Calculated properties

crystal & symmetry & case & method & remark & result \\
\hline
monoclinic Sc8Se3S4 & C2/m & P atom occupying a S lattice site (site 3 of 3), 1 in 8 & HSEsol & - & DOS within ~0.4 eV of EF 0.351 states/eV per atom \\
Zr3W3N4 & C2 & (100) surface, 7.8 Å film & HSE06 & - & workfunction 3.45 eV \\
orthorhombic ZnCd4S4Te & Imm2 & (010) facet, 8.3 Å film & HSE06 & - & calculated E_gap 1.74 eV \\
ReB2-type tungsten diboride & - & (10-10) facet, 7.6 Å film & PBEsol & - & workfunction 4.45 eV \\
monoclinic Ga5Zn2Ag4 & C2/m & (110) facet, 8.7 Å film & MS-PBEl & - & calculated E_gap 0.00 eV \\
orthorhombic ZnCu2Y & Pnma & neutral antisite Y on the Cu sublattice (9-fold site), 32-atom cell, from the pure elements & r²SCAN+D3(BJ) & - & defect formation energy 1.76 eV \\
Ag2AuMg3 & - & thin (101)-oriented layer, about 9 Å thick ({310} on the underlying cubic axes) & HSE06 & - & DOS within ~0.2 eV of EF 0.318 states/eV per atom \\
1T-titanium disulfide & P-3m1 & Sb atom occupying a S lattice site, 1 in 18 & HSE06+D3(BJ) & - & calculated energy gap between occupied and unoccupied states 0.000 eV \\
tetragonal MgCs2Cl4 & I4/mmm & (100) facet, 12.6 Å film & HSE06 & - & calculated E_gap 5.23 eV \\
orthorhombic ZnSiN2 & Pna21 & Nb substituting for Si, 1 in 8 & r²SCAN & - & total magnetic moment per cell 1 μ_B; largest local spin magnetic moment μ_spin 0.491 μ_B \\
rhombohedral BiTlAg2Cl6 & R3 & - & DD-PBE0 & - & calculated width of the largest electronic gap close to EF 4.723 eV; calculated energy gap between occupied and unoccupied states 4.723 eV \\
monoclinic Hg3ZnCu2B2Se8 & C2 & - & MACE-MPA-0 (machine-learned potential) & - & G_VRH 20.60 GPa; Young's modulus E in the Hill approximation 55.37 GPa; highest zone-center phonon frequency of the computed cell 498.1 1/cm; mixing enthalpy with respect to I-4 CuHg2BSe4 and I-4 CuZn2BSe4 -0.589 meV atom⁻¹; νH 0.344; longitudinal wave velocity of the polycrystalline aggregate 3.615 km s⁻¹ \\
tetragonal Zn2Ir4TiHf & P4/mmm & neutral Hf vacancy defect, 32-atom cell & r²SCAN & - & DOS within ~0.4 eV of EF 0.306 states/eV per atom \\
tetragonal CuRhZrSi2 & I-4m2 & Au atom occupying a Cu lattice site, 1 in 5 & r²SCAN & - & lattice parameter a 3.809 Å; unit-cell edge length c 10.32 Å; mean distance between the dopant and its 8 nearest neighbours 2.600 Å; ΔV/V (per-atom volumes) 1.804 % \\
tetragonal AuCoBaP & P4/nmm & (100) facet, 3.8 Å film & r²SCAN & - & net spin moment 0.25 μB/atom \\
hexagonal In2ZnMg6 & P-62m & Al atom occupying a Mg lattice site (12-fold site), 1 in 18 & rev-vdW-DF2 & doubtful: it includes the strain energy of another functional's geometry & substitution energy 0.18 eV \\
monoclinic GaWSrO5 & C2/c & vanadium atom occupying a W lattice site, 1 in 4 & HSE06 & - & DOS within ~0.4 eV of EF 0.020 states/eV per atom; total magnetic moment per cell 1 μ_B; largest local spin magnetic moment μ_spin 1.590 μ_B \\
monoclinic Y2I3 & C2/m & Ti atom occupying an Y lattice site (9-fold site), 1 in 12 & PBEsol+SOC & - & total magnetic moment per cell 1.001 μ_B; largest local spin magnetic moment μ_spin 1.112 μ_B; largest orbital moment magnitude on any atom 0.021 μ_B \\
monoclinic calcium peroxide (CaO2) & C2/c & (010) facet, 5.3 Å film & LDA & - & calculated E_gap 1.68 eV \\
tetragonal Rh4MgGe6 & I-42m & (001) facet, 4.5 Å film & r²SCAN+SOC & - & workfunction 5.00 eV \\
tetragonal SnZr2SiTe2 & P-4m2 & Hf atom occupying a Zr lattice site, 1 in 8 & PBEsol & - & substitution energy 0.42 eV \\
orthorhombic Mo8WTa3 & Immm & (001) facet, 14.3 Å film & r²SCAN+rVV10 & doubtful: it includes the strain energy of another functional's geometry & surface energy per unit area 3.98 J m⁻² \\
tetragonal CuAg2SiS4 & I-4 & neutral Ag vacancy defect (site 1 of 2), 32-atom cell, from the pure elements & r²SCAN & - & defect formation energy 1.13 eV \\
orthorhombic Co7FeNb8Si8 & Fmm2 & close pair & CHGNet 0.3.0 (machine-learned potential) & - & pair interaction energy (negative = attractive) 0.004 eV \\